Calculated properties

Meep, on r2SCAN with the gap of HSE06 predicts that trigonal AlGeTe3 in P-31m, No. 162 has a wire grid polarizer contrast ratio at 193 nm of 21.8 dB and an optical transmission through the wire-grid polarizer (WGP) at 193 nm of 34 %.
Meep, on r2SCAN gives ThHg6 in P4/mmm a wire grid polarizer contrast ratio at 193 nm of 7.1 dB and an optical transmission through the wire-grid polarizer (WGP) at 193 nm of 21 %.
Meep, on r2SCAN predicts that rhombohedral Dy2CO in R-3m, No. 166 has a wire grid polarizer contrast ratio at 193 nm of 40.6 dB and an optical transmission through the wire-grid polarizer (WGP) at 193 nm of 26 %.
Meep, on r2SCAN with the gap of HSE06 gives monoclinic GaAl2N3 in Cm, No. 8 a wire grid polarizer contrast ratio at 193 nm of 8.1 dB and an optical transmission through the wire-grid polarizer (WGP) at 193 nm of 52 %.
Meep, on r2SCAN predicts that rhombohedral Mo6Fe7 in R-3m, No. 166 has a wire grid polarizer contrast ratio at 193 nm of 13.5 dB and an optical transmission through the wire-grid polarizer (WGP) at 193 nm of 33 %.
Meep, on r2SCAN predicts that orthorhombic YMg4Cu in Cmmm, No. 65 has a wire grid polarizer contrast ratio at 193 nm of 0.9 dB and an optical transmission through the wire-grid polarizer (WGP) at 193 nm of 19 %.
Meep, on r2SCAN with the gap of HSE06 predicts that orthorhombic Al2Mo3O12 has a wire grid polarizer contrast ratio at 193 nm of 51.7 dB and an optical transmission through the wire-grid polarizer (WGP) at 193 nm of 27 %.
Meep, on r2SCAN+U with the gap of HSE06 gives triclinic AgCoPO4 in P-1, No. 2 a wire grid polarizer contrast ratio at 193 nm of 9.9 dB and an optical transmission through the wire-grid polarizer (WGP) at 193 nm of 56 %.
Meep, on r2SCAN+rVV10 with the gap of HSE06 gives GeSb4Se7 in P-3m1 (gap: HSE06, wavelength: 193, period: 100, width: 30, height: 150) a wire grid polarizer contrast ratio at 193 nm of 7.9 dB and an optical transmission through the wire-grid polarizer (WGP) at 193 nm of 22 %.
Meep, on r2SCAN+rVV10 predicts that rhombohedral CdSnBiSb in R3m, No. 160 has a wire grid polarizer contrast ratio at 193 nm of 8.6 dB and an optical transmission through the wire-grid polarizer (WGP) at 193 nm of 26 %.
Meep, on r2SCAN+U with the gap of HSE06 gives orthorhombic VO in Pmmn, No. 59 a wire grid polarizer contrast ratio at 193 nm of 5.0 dB and an optical transmission through the wire-grid polarizer (WGP) at 193 nm of 27 %.
Meep, on r2SCAN gives tetragonal SrGdBi in P4/nmm, No. 129 a wire grid polarizer contrast ratio at 193 nm of 14.7 dB and an optical transmission through the wire-grid polarizer (WGP) at 193 nm of 26 %.
Meep, on r2SCAN gives Y6In2N in Fm-3m a wire grid polarizer contrast ratio at 193 nm of 11.2 dB and an optical transmission through the wire-grid polarizer (WGP) at 193 nm of 26 %.
Meep, on r2SCAN+D4 gives trigonal Sb2Se in P-3m1, No. 164 a wire grid polarizer contrast ratio at 193 nm of 6.1 dB and an optical transmission through the wire-grid polarizer (WGP) at 193 nm of 21 %.
Meep, on r2SCAN gives LaPd2Ga3 in P6/mmm a wire grid polarizer contrast ratio at 193 nm of 18.7 dB and an optical transmission through the wire-grid polarizer (WGP) at 193 nm of 30 %.
Meep, on r2SCAN+rVV10 gives rhombohedral ZnPbBiSb in R3m, No. 160 a wire grid polarizer contrast ratio at 193 nm of 8.2 dB and an optical transmission through the wire-grid polarizer (WGP) at 193 nm of 26 %.
Meep, on r2SCAN with the gap of HSE06 gives monoclinic C6Te2F12 in P21/c, No. 14 a wire grid polarizer contrast ratio at 193 nm of 6.7 dB and an optical transmission through the wire-grid polarizer (WGP) at 193 nm of 63 %.
Meep, on r2SCAN with the gap of HSE06 gives La4Ga2O9 in P21/c a wire grid polarizer contrast ratio at 193 nm of 7.6 dB and an optical transmission through the wire-grid polarizer (WGP) at 193 nm of 56 %.
Meep, on PBEsol gives cubic Cu in Fm-3m, No. 225 (gap: HSE06, wavelength: 193, period: 100, width: 30, height: 150) a wire grid polarizer contrast ratio at 193 nm of 10.7 dB and an optical transmission through the wire-grid polarizer (WGP) at 193 nm of 23 %.
Meep, on r2SCAN with the gap of HSE06 gives orthorhombic Na2AuBi in Cmcm, No. 63 a wire grid polarizer contrast ratio at 193 nm of 10.3 dB and an optical transmission through the wire-grid polarizer (WGP) at 193 nm of 23 %.
Meep, on r2SCAN with the gap of HSE06 predicts that monoclinic Bi2(SO4)3 in C2/c, No. 15 has a wire grid polarizer contrast ratio at 193 nm of 13.3 dB and an optical transmission through the wire-grid polarizer (WGP) at 193 nm of 44 %.
an index that was given by hand gives Mg4TeSe3 in Pmn21 (gap: HSE06, wavelength: 193, period: 100, width: 30, height: 150) (remark: with an index that was given by hand) a wire grid polarizer contrast ratio at 193 nm of 34.7 dB, an optical transmission through the wire-grid polarizer (WGP) at 193 nm of 26 %, a refractive index n of the film at 193 nm of 2.25 and an imaginary part of the film's refractive index at 193 nm of 1.44.
Meep, on r2SCAN gives BaZnIn in Pnma a wire grid polarizer contrast ratio at 193 nm of 2.4 dB and an optical transmission through the wire-grid polarizer (WGP) at 193 nm of 19 %.
Meep, on r2SCAN+U with the gap of HSE06 predicts that orthorhombic Ni3(AsO4)2 in Cmce, No. 64 has a wire grid polarizer contrast ratio at 193 nm of 19.6 dB and an optical transmission through the wire-grid polarizer (WGP) at 193 nm of 38 %.
Meep, on r2SCAN predicts that ScTiO in P4/nmm has a wire grid polarizer contrast ratio at 193 nm of 13.5 dB and an optical transmission through the wire-grid polarizer (WGP) at 193 nm of 25 %.
Meep, on r2SCAN gives Fe2CrAl in F-43m a wire grid polarizer contrast ratio at 193 nm of 24.7 dB and an optical transmission through the wire-grid polarizer (WGP) at 193 nm of 29 %.
Meep, on r2SCAN+rVV10 gives rhombohedral Ba2NiZn in R3m, No. 160 a wire grid polarizer contrast ratio at 193 nm of 3.7 dB and an optical transmission through the wire-grid polarizer (WGP) at 193 nm of 17 %.
Meep, on r2SCAN gives TcNi7 in Fm-3m a wire grid polarizer contrast ratio at 193 nm of 13.4 dB and an optical transmission through the wire-grid polarizer (WGP) at 193 nm of 25 %.
Meep, on r2SCAN with the gap of HSE06 gives cubic Gd3InO6 in Ia-3, No. 206 a wire grid polarizer contrast ratio at 193 nm of 18.1 dB and an optical transmission through the wire-grid polarizer (WGP) at 193 nm of 32 %.
Meep, on r2SCAN+rVV10 predicts that monoclinic Rh2InAs in P21, No. 4 has a wire grid polarizer contrast ratio at 193 nm of 22.6 dB and an optical transmission through the wire-grid polarizer (WGP) at 193 nm of 32 %.
Meep, on r2SCAN+U with the gap of HSE06 gives monoclinic Ti2VO5 in C2/c, No. 15 (gap: HSE06, wavelength: 193, period: 100, width: 30, height: 300) (remark: a lower bound) a wire grid polarizer contrast ratio at 193 nm of 59.1 dB.
Meep, on r2SCAN with the gap of HSE06 predicts that triclinic ordered Hf0.875Ti0.125O2 in P1, No. 1 has a wire grid polarizer contrast ratio at 193 nm of 9.6 dB and an optical transmission through the wire-grid polarizer (WGP) at 193 nm of 44 %.